Computed values

Task: estimate the LAK on r2SCAN geometries result for a Ga atom (bonded to 4 O at 1.83 to 1.87 Å) (the higher in coupling of 2 such) in amorphous Ga-Zn-O with Ga:Zn = 5:1 (quenched sample no. 8, free of defects) (remark: such values missed their lab check; a learned potential made the glass).
Answer: quadrupole coupling C_Q of ⁷¹Ga 19.5 MHz

Q: What does r2SCAN with semicore states give for an In atom (bonded to 6 O at 2.03 to 2.30 Å) in amorphous In-Ga oxide (In:Ga = 1:2) (defect-free, quenched sample 4) (remark: such values missed their lab check, which had only other elements; a learned potential made the glass)?
A: The quadrupole coupling C_Q of ¹¹⁵In is 239 MHz.

Q: What does DD-PBE0 on HSE06 geometries give for a substitutional Au impurity at the Ga site (AuGa) in GaAs (charge 0, spin 1, about C3v symmetry, nucleus: As with 3 Ga at 2.42 to 2.43 Å and 1 Au at 2.47 Å, 2.47 Å from the atom with the most spin) (remark: the ground state is unsure; sensitive to the k-mesh)?
A: The net spin on the atom (in its Voronoi cell) is 0.033 electrons.

Q: What does TASK on r2SCAN geometries give for InAlP2 (P-4m2) with Te on 3.12% of the P sites (6.8×10²⁰ cm⁻³) (ordered alloy, periodic array of neutral dopants, at the undoped r2SCAN lattice, no spin-orbit coupling) (remark: not checked against measurements; the band edge that is followed isn't the host's outermost in this method)?
A: The calculated band gap of the undoped host is 2.574 eV.

Task: estimate the HSE06-D3(BJ)//r2SCAN+rVV10 result for the reaction ScBr* + 2 F* → Sc vacancy + ScF2Br(g) at a top Sc atom (originally bonded to 6 F) on hexacoordinate site on the (100) face of ScF3 (1.62 nm² slab cell) (remark: not checked against measurements; includes a rearrangement of the surface; the vacancy's form may be peculiar to r2SCAN+rVV10).
Answer: desorption energy of the etch product 5.15 eV

Q: What does HSE give for a complex of antisite Si on the N sublattice and a substitutional Mg impurity at the Si site (SiN–MgSi) in β-Si3N4 (charge -2, spin 1/2, on the N site with 3 Si at a mean 1.74 Å, about Cs symmetry, nucleus: Mg with 4 N at 1.89 to 2.29 Å and 1 Si at 2.46 Å, part of the defect, 2.46 Å from the atom with the most spin) (remark: the isotropic part lacks core polarization)?
A: The isotropic ²⁵Mg hyperfine coupling a is -8.61 MHz and the axial ²⁵Mg hyperfine coupling b (A∥ = a + 2b) is -2.54 MHz.

Q: What does r2SCAN+rVV10 give for a bismuth adatom on ruthenium (0001) (remark: this method missed its lab check on barriers)?
A: The hopping diffusion barrier in the easiest direction is 0.122 eV.

Task: estimate the HSE06 ΔSCF on r2SCAN+rVV10 geometries result for a Cr atom (in CrHO3; bonded to 3 O, and to O of the surface) of the adsorbed product of the step O-CrO2Cl* + H2O → O-CrO2(OH)* + HCl (earlier: CrO2Cl2 binds at O-H and loses Cl as HCl) on hydroxylated α-cristobalite SiO2(101) (single silanols, 4.9 OH/nm²) (adsorbed at a surface density of 0.61 × 10¹⁴ per cm²) (remark: its lab check passed, but had no case like this; its calibration, in a metal, may not carry over; the product may have lower forms; less sure, as electrons probably drifted into a level that the hole pulls down; functionals disagree widely; less sure for a transition metal in a compound).
Answer: core-level Cr 2p3/2 binding energy (from the vacuum level of the adsorbate-free surface, calibrated to one measured line) 586.74 eV